Calculated properties

ferroelectric strontium bismuth tantalate, substitutional antimony on the strontium site (SbSr) / DFT-r2SCAN / nearest-neighbour distance dNN of Sb (neighbour: O), charge +3 1.99 angstrom / off-centre displacement of the Sb atom at charge +3 0.66 angstrom / nearest-neighbour distance dNN of Sb (neighbour: O), charge +1 2.05 angstrom / off-centre displacement of the Sb atom at charge +1 0.54 angstrom
a-Ga-Zn-O (cation ratio Ga:Zn = 1:2), O atom (bonded to 3 Zn; 3.13 Å from the defect) at interstitial H (charge -1; as H on metal; nearest metals Ga at 1.6 Å, Zn at 1.8 Å, Zn at 2.8 Å, Ga at 2.9 Å and Ga at 2.9 Å) / HSE06 on r²SCAN geometries (remark: such values missed their lab check; a learned potential made the glass; usually not the lowest form at this charge) / oxygen-17 quadrupolar coupling C_Q 2.95 MHz
O at an interstitial site in amorphous In-Ga-Zn oxide (In:Ga:Zn = 2:1:1 at. ratio), at a site where it rests at charge 0 as a peroxide ion, with O bonded to Zn at 2.09 Å, Zn at 2.13 Å, In at 2.36 Å, and O bonded to Ga at 1.95 Å, Zn at 2.08 Å, In at 2.36 Å / HISS (remark: a learned potential made the glass; not checked against measurements, and a related check on crystals missed; a single hole may be bound too weakly; one site in one model; includes a lasting rearrangement of the glass) / effective two-electron correlation energy (U_eff) -1.47 eV
gas-phase reaction Ge(Me-amd)2 + H2O → Ge(OH)(Me-amd) + HMe-amd, Me-amd: N,N'-dimethylacetamidinato / CCSD(T)//PBE0-D3(BJ) (remark: not checked against measurements) / ΔH_rxn at 298 K -10.4 kJ mol⁻¹
amorphous SiO2 with 4.1 OH per 100 Å² of surface, reaction O-H* + Hf(MeCp)2Me(OMe) → O-Hf(MeCp)2Me* + MeOH (Hf(MeCp)2Me(OMe) = methoxo(methyl)bis(methylcyclopentadienyl)hafnium) at a full inhibitor layer of acetic acid (bound by AcOH + OH* → C2H3O2* + H2O; 3.4 per nm²), less one molecule per cell,, 1.45 nm² supercell / r²SCAN+rVV10 (remark: one patch of a glass that a learned potential made; the slab has a lower form) / min of the two reacting H-O distances at the TS 1.07 angstrom / longer reacting H–O bond distance at the saddle point 1.35 angstrom / min of the two reacting Hf-O distances at the TS 2.19 angstrom / longer reacting Hf–O bond distance at the saddle point 2.66 angstrom
gas-phase electron-impact dissociative ionization e + SeF5 → SeF4⁺ + F + 2e / CCSD(T)//ωB97X-D3(BJ) (remark: not checked against measurements) / 0 K thermochemical limit for the reaction 13.66 eV
slab model of the monoclinic HfO2 (100) surface (P21/c, free-standing, 6 cation layers), 1 O adsorbed as peroxide per 27 Å² cell on each surface / r²SCAN+rVV10 (remark: not checked against measurements; the k-mesh can miss a band edge) / electron affinity (EA) from the bulk conduction band minimum, higher-vacuum-level face 4.49 eV / E_vac − E_CBM(bulk) at the face with the lower vacuum level 3.57 eV
bare (0001) face of ruthenium, tetrakis(ethylmethylamido)hafnium adsorbed on a full inhibitor layer of acetylacetone (enol) (bound by Hacac → C5H7O2* + ½ H2; 2.5 per nm²), 1.57 nm² supercell / r²SCAN+rVV10 (remark: not checked against measurements) / molecular adsorption energy, E(surface + molecule) − E(surface) − E(molecule) -1.15 eV
reduced-density amorphous InGaZnO4 (ρ = 5.53 g cm⁻³), In atom (neighbours O at 2.06, 2.19, 2.24 and 2.32 Å; H at 1.73 Å; nearest metal Zn at 2.94 Å; 1.73 Å from the defect) at an O vacancy holding one H (charge +1; as H on metal; the missing O was bonded to 3 Ga and 1 Zn; nearest metals Ga at 2.1 Å, Zn at 2.2 Å, Ga at 2.4 Å, Ga at 2.5 Å and Ga at 3.1 Å) / r²SCAN ΔSCF (remark: not checked against measurements; a learned potential made the glass; the structure isn't a minimum in HSE06; without the cell's charged background, about 0.2 eV higher per unit of positive charge) / indium 3d core-level binding energy minus its mean value in the film without defects 0.22 eV
Ga2Nb3 (P4/mbm), r2SCAN lattice parameters and atomic positions / DFT-HSE06 / product of bulk resistivity and electron mean free path for current along a, with constant mean free path 27.0 ×10⁻¹⁶ Ω m² / (ρ₀λ)_c, constant mean free path 11.6 ×10⁻¹⁶ Ω m² / ρλ product (constant mean free path, from the direction-averaged conductivity) 18.7 ×10⁻¹⁶ Ω m²
wurtzite AlN (P63mc), C on N's site, charge +2, spin 1/2, about Cs symmetry, nucleus: C with 1 N at 1.59 Å and 4 Al at 1.95 to 2.30 Å, part of the defect and with the most spin / DD-PBE0 on HSE06 geometries (remark: this charge is never the stable one; the ground state is unsure) / isotropic HFCC for ¹³C 45.2 MHz / dipolar ¹³C hyperfine coupling constant T (A∥ = a_iso + 2T) 55.9 MHz / site spin magnetisation (Voronoi-cell integration) 0.606 electrons
Si dangling-bond defect backed by Ge, O and Si, one each, near the interface of HfO2/SiO2 on Si0.75Ge0.25(001) strained to Si, 0.6 Å into the Si0.75Ge0.25 from interface 1, the upper (001) face of Si0.75Ge0.25 against SiO2, total charge 0, reaction: Si• + H2S → Si-SH + H / DFT-HSE06 (remark: one path at one site in one model; the released atom ends up bonded, not free; an end point may not be fully relaxed; the path dips below its end; not checked against measurements) / reaction energy, ΔE 0.02 eV
breaking of the Nb-O bond in a cluster model of Nb2O5, NbO(OH)2-ONbO(OH)2, on reaction with H3PO4 in the aqueous phase, 3 added explicit waters, c(etchant) = 1 mol/L, via initial addition of the new group to the metal / PBE0-D3(BJ)/SMD//B3LYP-D4 (remark: this method missed its lab check; in ωB97M-V/SMD it lies below a neighboring minimum, so is no barrier from that side; includes the metal's uptake of water; the metal may hold too few waters; forms with a further bridge, which can be much lower, were left out) / relative free energy of the second transition structure (H transfer) at 25 °C, with the sum of the isolated reactants set to zero -7.6 kJ mol⁻¹ / free energy of the Nb–O bond-breaking transition state TS4 relative to the isolated reactants at 25 °C -5.3 kJ mol⁻¹
glassy Zr2Al2O7, reaction Al-O + NH3 → Al-NH2 + H-O of one molecule with one Al-O bond, at one 1.78 Å bond picked as typical, with the attacked Al bonded to 5 O, and the leaving O to 2 Al and 1 Zr at angles of 95° and 136° to the bond, at the transition state / r²SCAN+rVV10 (remark: a learned potential made the glass; other bonds change too; the attacked bond doesn't fully break) / Bader charge on the attacked Al atom 2.48 e / leaving O Bader charge -1.52 e / AIM charge on the nitrogen atom from the reactant molecule -1.53 e / partial charge (Bader) on the transferred H 0.52 e
alpha-gallium oxide, substitutional magnesium on the gallium site (MgGa), defects of charge -1 at 1×10²⁰ cm⁻³, no scattering by free electrons or holes, mean over crystal directions / r²SCAN + T-matrix and Boltzmann transport (remark: this method missed its lab check on dopants that give free carriers; the defect's scattering is probably a little low) / κph at T = 200 K 26.8 W/(m K) / κph at T = 400 K 11.4 W/(m K) / κph at T = 600 K 7.42 W/(m K)
layer of Cl adatoms on C54-TiSi2(131) with Si/Ti termination (lattice constants a < b < c), surface cell area 1.11 nm² / r²SCAN+rVV10//rev-vdW-DF2 (remark: not checked against measurements; the surface itself rearranges) / E_f per adsorbate at 6.3 nm⁻² (average, referenced to Cl2(g)) -2.52 eV / E_f per adsorbate at 7.2 nm⁻² (average, referenced to Cl2(g)) -2.41 eV / E_f per adsorbate at 10.9 nm⁻² (average, referenced to Cl2(g)) -1.97 eV
layered hexagonal (held flat) GaN with Sc on 33.3% of the cation sites, clamped to the wurtzite phase's (0001) plane at +2% biaxial strain, one quasi-random Ga32Sc16N48 cell / HSE06 on r²SCAN+rVV10 geometries (remark: this method missed its lab check) / calculated VBM–CBM gap (counting any defect levels) 3.0 eV
a-Ga-Zn-O (cation ratio Ga:Zn = 1:5), Zn atom (bonded to 4 O; 3.70 Å from the defect) at interstitial H (charge -1; as a hydroxyl; nearest metals Zn at 2.3 Å, Zn at 2.4 Å, Ga at 2.5 Å, Zn at 2.5 Å and Zn at 2.6 Å) / LAK on r²SCAN geometries (remark: such values missed their lab check; a learned potential made the glass; it may ionize in a larger cell; metals trap two of the electrons, and in HSE06 such forms are almost never as stable as charge +1; includes a lasting rearrangement of the glass) / ⁶⁷Zn NQCC (C_Q) -29.1 MHz
a-InGaZnO (In:Ga:Zn = 3:2:1), O atom (bonded to 3 In and 1 Ga; 2.40 Å from the defect) at interstitial H (charge -1; as H on metal; nearest metals Ga at 1.8 Å, In at 2.0 Å, Zn at 2.4 Å, In at 2.5 Å and Ga at 2.8 Å) / HSE06 on r²SCAN geometries (remark: such values missed their lab check; a learned potential made the glass; usually not the lowest form at this charge; includes a lasting rearrangement of the glass) / oxygen-17 quadrupolar coupling C_Q 2.20 MHz
gaseous SiHF(NsBu2), name: (di-sec-butylamido)fluorohydridosilicon / ωB97M-V//ωB97X-D3(BJ) (remark: not checked against measurements) / first adiabatic ionization energy 5.99 eV
Zr_Al at the Σ5 (310)[001] STGB of CsCl-type NiAl, Al substitutional site, 1.9 Å off the boundary plane, 1 solute/0.78 nm² / DFT-r2SCAN (remark: not checked against measurements) / E_seg relative to a substitutional site in bulk NiAl (negative if bound) -0.99 eV
adsorbate-free Si(100) with buckled Si-Si dimers in a p(2×2) arrangement, Cl atom (bonded to Si of the surface) of the adsorbed product of the step HfCl4 → HfCl3* + Cl*, adsorbate coverage of 0.85 per nm² / HSE06 ΔSCF on r²SCAN+rVV10 geometries (remark: its lab check passed, but had no case like this; the product may have lower forms) / Cl 2p3/2 core-level binding energy (CLBE, from the surface's pre-adsorption vacuum level, aligned to one measured peak) 203.97 eV
the gas-phase dissociative electron attachment e⁻ + PtH2 → PtH⁻ + H / r²SCAN-D4//ωB97X-D3(BJ) (remark: not checked against measurements) / 0 K thermochemical limit for the reaction 1.70 eV
SiMe3(OMe) adsorbed on bare α-Al2O3(0001), molecularly adsorbed at 0.73 per nm² / RPBE-D3//r²SCAN+rVV10 (remark: not checked against measurements; at best metastable, as a reacted form is lower in r2SCAN+rVV10) / adsorption energy (negative if bound) -1.84 eV